{"formula": "Si(100)-(2×1), with one NH2 and one H on each dimer, and every NH2 on the same side of the row", "case": "band of the Si-H stretch of SiH bonded to three Si (one mode per cell) at the reacting site after the step N-H* + SiMe3(NMe2) → N-SiMe3* + HNMe2, 1.2 nm² cell", "xc": "r2SCAN+rVV10", "remark": "not checked against measurements; this method's intensities are noisy on Si and Ge, and weak ones by twofold or more; the product may have lower forms", "infrared band strength per cell for out-of-plane polarisation [km/mol]": 16}
{"formula": "α-cristobalite SiO2(101) with 4.9 single silanols per nm²", "case": "band of the Si-O stretch of O bonded to Hf and Si (mixed with the Hf-O stretch of O bonded to Hf and Si; one mode per cell) at the reacting site after the step O-HfCl3* + H2O → O-HfCl2(OH)* + HCl (earlier: HfCl4 binds at O-H and loses Cl as HCl), 1.6 nm² cell", "xc": "r2SCAN+rVV10", "remark": "not checked against measurements; the product may have lower forms", "infrared band strength per cell for out-of-plane polarisation [km/mol]": 170}
{"formula": "(0001)-oriented β-Si3N4 with 6.0 NH2 and 6.0 NH surface species per nm²", "case": "band of the bend of NH bonded to two Si (mixed with the antisymmetric Si-N stretch of NH bonded to two Si; one mode per cell) at the reacting site after the step N-H* + Hf(NMe2)4 → N-Hf(NMe2)3* + HNMe2, computational cell 1.5 nm² in area", "xc": "rev-vdW-DF2", "remark": "not checked against measurements; the product may have lower forms", "infrared band strength per cell for out-of-plane polarisation [km/mol]": 17}